Computed values

Calculations on ThB12 (thorium dodecaboride) (Fm-3m, No. 225) (at p = 10 GPa) with DFT-r2SCAN yield a volume of 8.1 Å³ per atom.

Calculations on Na4AsBr (I4/mmm, No. 139) ((001) biaxial strain, ε = -1%) with SCAN yield a lowest optical phonon at the zone centre (negative if imaginary) of 21.38 cm⁻¹.

With DFT-r2SCAN, we obtain for Mo2Co (Fm-3m, No. 225) (remark: not the ground state; doubtful) a largest spin moment on one atom of 1.391 μB.

Calculations on W3Se4Te2 (P3m1, No. 156) with rVV10 yield an energy of formation of -0.06 eV per atom.